MgBeSe2 [Cm] by r2SCAN meta-GGA => average Bader charge of Mg 1.64 e, average Bader charge of Be 1.64 e, average Bader charge of Se -1.64 e
Zr4IrPt [P4/mcc] by r2SCAN meta-GGA => average Bader charge of Zr 1.05 e, average Bader charge of Ir -2.25 e, average Bader charge of Pt -1.96 e
orthorhombic Rh3Ti2Ge [Cmmm, orthorhombic] by r2SCAN meta-GGA => average Bader charge of Ti 1.50 e, average Bader charge of Rh -1.00 e, average Bader charge of Ge -0.01 e
orthorhombic NpGdSe4 [Imm2, orthorhombic] by r2SCAN+rVV10 => average Bader charge of Gd 1.82 e, average Bader charge of Np 1.83 e, average Bader charge of Se -0.91 e
tetragonal Ga3AuPd4Ca2 [P-4m2, tetragonal] by r2SCAN meta-GGA => average Bader charge of Ca 1.44 e, average Bader charge of Pd -0.76 e, average Bader charge of Au -0.66 e, average Bader charge of Ga 0.27 e
monoclinic IrRu5V2 [Cm, monoclinic] by r2SCAN meta-GGA => average Bader charge of V 1.17 e, average Bader charge of Ru -0.32 e, average Bader charge of Ir -0.74 e
CaAu4InGa2 [R-3m] by r2SCAN meta-GGA => average Bader charge of Ca 1.47 e, average Bader charge of Au -0.83 e, average Bader charge of In 0.75 e, average Bader charge of Ga 0.55 e
tetragonal Mg30CuBiO32 [P4/mmm, tetragonal] by r2SCAN meta-GGA => average Bader charge of Bi 1.83 e, average Bader charge of Cu 0.63 e, average Bader charge of Mg 1.74 e, average Bader charge of O -1.71 e